Simulation summary

Calculations on orthorhombic B4MoV (Immm) with PET-OMat-S (machine-learned potential) yield a lowest zone-center optical phonon frequency (negative if imaginary) of -142.4 cm^-1.
With HSE06 hybrid DFT, we obtain for orthorhombic dicobalt nitride (Pnnm) (strained +1.8% in shear between [010] and [100]) a lowest zone-center optical phonon frequency (negative if imaginary) of 146.5 cm^-1.